We ran DFT (r2SCAN) on Os<sub>6</sub>Ru<sub>45</sub>Mo<sub>4</sub>Ca (space group #187) and found that its formation enthalpy is 0.03 eV/atom. When Al<sub>7</sub>GaLa<sub>7</sub>PbO<sub>24</sub> (space group #1) is calculated with HSEsol, the formation enthalpy is -3.27 eV/atom. We ran r2SCAN+rVV10 on Ca4Ag4Bi4Ge4(OH)3Se14Cl (space group P21/m) and found that its formation enthalpy is -0.92 eV/atom. We ran DFT (r2SCAN) on LaY3Hf2Ta2N10 (space group P1) and found that its formation enthalpy is -1.69 eV/atom. When Pd<sub>2</sub>Zr<sub>2</sub>Hf (space group #129) is calculated with DFT (r2SCAN), the formation enthalpy is -0.54 eV/atom. We ran DFT (r2SCAN) on Sr2(SO4)2·H2O (space group P31) and found that its formation enthalpy is -2.13 eV/atom. We ran DFT (r2SCAN) on AlPt<sub>2</sub>Mg (space group #123) and found that its formation enthalpy is -0.99 eV/atom. We ran r2SCAN+rVV10 on Rh<sub>2</sub>Pt<sub>2</sub>La<sub>7</sub>KTe<sub>6</sub> (space group #164) and found that its formation enthalpy is -1.48 eV/atom. We ran r2SCAN+U on Ba8Cu3(HAsO4)(AsO4)6(SO4) (space group P1) and found that its formation enthalpy is -2.15 eV/atom. When PaCa<sub>2</sub>N<sub>3</sub> (space group #15) is calculated with DFT (r2SCAN), the formation enthalpy is -1.68 eV/atom. When CsSeS (space group #2) is calculated with r2SCAN+rVV10, the formation enthalpy is -0.83 eV/atom. When LuGdO<sub>3</sub> (space group #148) is calculated with DFT (r2SCAN), the formation enthalpy is -3.74 eV/atom. We ran hybrid DFT (HSE06) on Ga<sub>3</sub>In<sub>5</sub>O<sub>12</sub> (space group #194) and found that its formation enthalpy is -1.73 eV/atom. We ran DFT (r2SCAN) on CuKO<sub>2</sub> (space group #63) and found that its formation enthalpy is -1.16 eV/atom. We ran DFT (r2SCAN) on Zr4C3O2 (space group R-3m) and found that its formation enthalpy is -1.82 eV/atom. When HfTi3N (space group Pmn21) is calculated with DFT (r2SCAN), the formation enthalpy is -0.84 eV/atom. We ran DFT (r2SCAN) on CrIn<sub>36</sub>Zn<sub>3</sub>N<sub>40</sub> (space group #6) and found that its formation enthalpy is -0.08 eV/atom. When ZrCoO<sub>4</sub> (space group #13) is calculated with DFT (r2SCAN), the formation enthalpy is -2.30 eV/atom. We ran DFT (r2SCAN) on Be3B2N4 (space group P63mc) and found that its formation enthalpy is -1.10 eV/atom. When HfBaAs<sub>2</sub> (space group #166) is calculated with r2SCAN+rVV10, the formation enthalpy is -1.29 eV/atom. We ran r2SCAN+rVV10 on CdI2-type SnSe<sub>2</sub> and found that its formation enthalpy is -0.44 eV/atom. Measurements on SnSe2 (P-3m1) find a formation enthalpy of -121.34 kJ/mol. When Rh<sub>2</sub>SbTe (space group #187) is calculated with r2SCAN+rVV10, the formation enthalpy is -0.43 eV/atom. When SnGe2Si (space group P-4m2) is calculated with DFT (r2SCAN), the formation enthalpy is 0.07 eV/atom. When Bi<sub>8</sub>Sr<sub>8</sub>O<sub>19</sub> (space group #11) is calculated with r2SCANh, the formation enthalpy is -2.09 eV/atom.